First-principles data

KCuH2O2 [C2], at 10 GPa; GGA-PBEsol (remark: doubtful); d_min(H–first shell) 1.007 Å; longest H bond length in the first coordination shell 1.007 Å
Li2HOI [Pnma]; GGA-PBE (remark: doubtful); d_min(H–first shell) 0.981 Å; longest H bond length in the first coordination shell 0.981 Å
LaHO2 [P2_1/m]; r2SCAN meta-GGA; d_min(H–first shell) 0.967 Å; longest H bond length in the first coordination shell 0.967 Å